Calculations on a lead-on-aluminum substitution in Al$_3$Lu (P6$_3$/mmc) (1 in every 18 substituted) with r²SCAN yield a substitutional energy of 1.1 eV.